DD-r²SCAN run on corundum (aluminum oxide), interstitial Pt, spin state with total moment 1 μB for defect charge -1 and 0 μB for defect charge -2, metastable form of the defect at charge -1 (remark: one charge is never the lowest (negative U); such values missed their lab check) finished: vertical emission energy if radiative (electron capture at charge -1) = 2.01 eV, vertical photoionization energy (electron release from charge -2) = 6.54 eV, vertical emission energy if radiative (hole capture at charge -2) = 3.61 eV, vertical photoionization energy (hole release from charge -1) = 8.13 eV